Calculated properties

According to HSE06 hybrid DFT, substitutional Sn on an Ga site with added F near the amorphous Al2O3/amorphous InGaZnO4 interface (0.6 Å from interface 1 on the amorphous InGaZnO4 side) (remark: one site in one model; the passivant doesn't stay bonded at the defect; its depth differs with its charge; not checked against measurements) has an Eb (positive if bound) vs. interstitial F 6.3 Å into amorphous InGaZnO4, EF at mid-gap of amorphous InGaZnO4 of 0.69 eV and an E_bind (> 0 if bound) relative to interstitial F 6.3 Å into amorphous InGaZnO4, EF at CBM (a-InGaZnO4) of 0.69 eV.